Computed values

Cd4HgS4Te (Cm), -1.6% biaxial strain in the (001) plane by SevenNet-0+D3(BJ) (machine-learned potential) => volume 26.7 Å³/atom
LaCu$_{2}$Ga intermetallic (P6$_{3}$/mmc) by PET-OMat-S (machine-learned potential) => volume 19.6 Å³/atom
HfTi2Zn2Al2 (P2/m) by SevenNet-0 (machine-learned potential) => volume 16.6 Å³/atom
sodium aluminum fluoride (Na$_{2}$AlF$_{6}$) (P$\bar{3}$m1), at 15 GPa by PET-MAD-S 1.6 (machine-learned potential) => volume 9.3 Å³/atom
CH$_{3}$SiNO (Pnma), -1% biaxial strain in the (001) plane by r²SCAN+D3(BJ) => volume 12.0 Å³/atom
CaP4 (P21/c) by vdW-DF3-opt1 => volume 22.7 Å³/atom
cadmium iron mercury telluride (Cd$_{2}$FeHgTe$_{4}$) (Pmm2) by PBEsol => volume 31.9 Å³/atom
Al$_{2}$Te$_{3}$ (aluminum telluride) (Imm2) by PBEsol => volume 31.1 Å³/atom
PtCu$_{2}$Al$_{3}$ intermetallic (P$\bar{3}$m1) by HSE06 => volume 13.6 Å³/atom
potassium gold copper telluride (K$_{2}$AuCuTe$_{2}$) (C2/m) by PET-OMat-S (machine-learned potential) => volume 37.3 Å³/atom
BaAu$_{2}$SiS$_{3}$Se (P1) by r2SCAN => volume 25.5 Å³/atom
ordered Sc$_{4}$As$_{0.5}$P$_{0.5}$Bi$_{3}$ (Immm), +1% biaxial strain in the (100) plane by PBEsol => volume 24.6 Å³/atom